PET-MAD-S 1.6+D3(BJ) (machine-learned potential) run on Al₄Se₃SCl₄ [P3m1, #156] finished: elastic tensor component C44 = 6.41 GPa, frequency of the highest optical mode at Γ in the computed cell = 579.1 cm^-1, enthalpy of mixing ΔH_mix from the P3m1 end members AlSCl and AlSeCl = 3.074 meV atom⁻¹, Hill-averaged Poisson ratio = 0.270